Calculated properties

DFT (r2SCAN) gives Hf3TaMn3Fe5 in #156 a 3d orbital population per Fe atom (occupied states) of 6.7 and an occupied Fe 3d band center relative to the Fermi level of -2.41 eV.

DFT (r2SCAN) gives EuPd in Cmcm a 5d orbital population per Eu atom (occupied states) of 1.4, an occupied Eu 5d band center relative to the Fermi level of -2.15 eV, a 4f orbital population per Eu atom (occupied states) of 6.8, an occupied Eu 4f band center relative to the Fermi level of -0.23 eV, a 4d orbital population per Pd atom (occupied states) of 9.4 and an occupied Pd 4d band center relative to the Fermi level of -2.85 eV.

DFT (r2SCAN) gives Hf4GaPN2 in #187 a 5d orbital population per Hf atom (occupied states) of 2.8, an occupied Hf 5d band center relative to the Fermi level of -3.55 eV, a 4s orbital population per Ga atom (occupied states) of 1.2, an occupied Ga 4s band center relative to the Fermi level of -6.60 eV, a 4p orbital population per Ga atom (occupied states) of 2.2 and an occupied Ga 4p band center relative to the Fermi level of -2.81 eV.

DFT (r2SCAN) gives LaRhPd2Al4 in #166 a 5d orbital population per La atom (occupied states) of 2.1, an occupied La 5d band center relative to the Fermi level of -1.62 eV, a 4f orbital population per La atom (occupied states) of 0.1, an occupied La 4f band center relative to the Fermi level of -1.04 eV, a 4d orbital population per Rh atom (occupied states) of 8.5 and an occupied Rh 4d band center relative to the Fermi level of -3.32 eV.

DFT (r2SCAN) predicts that ordered LaPt2In0.5Ga1.5 in #115 has a 4p orbital population per Ga atom (occupied states) of 2.1 and an occupied Ga 4p band center relative to the Fermi level of -3.25 eV.

DFT (r2SCAN) gives NiPd4Ag2 in #65 a 3d orbital population per Ni atom (occupied states) of 8.7, an occupied Ni 3d band center relative to the Fermi level of -2.17 eV, a 4d orbital population per Pd atom (occupied states) of 9.4, an occupied Pd 4d band center relative to the Fermi level of -2.55 eV, a 4d orbital population per Ag atom (occupied states) of 9.9 and an occupied Ag 4d band center relative to the Fermi level of -4.47 eV.

r²SCAN+rVV10 gives C34H20CaO8 in #2 a 1s orbital population per H atom (occupied states) of 0.7, a band center ε_1s − E_VBM of occupied H states of -5.84 eV, a 2p orbital population per C atom (occupied states) of 2.7, a band center ε_2p − E_VBM of occupied C states of -4.74 eV, a 2p orbital population per O atom (occupied states) of 4.7 and a band center ε_2p − E_VBM of occupied O states of -3.63 eV.

DFT (r2SCAN) gives Sc2ZrNiAu2Al3 in #38 a 5d orbital population per Au atom (occupied states) of 9.5, an occupied Au 5d band center relative to the Fermi level of -5.61 eV, a 3p orbital population per Al atom (occupied states) of 2.6 and an occupied Al 3p band center relative to the Fermi level of -3.03 eV.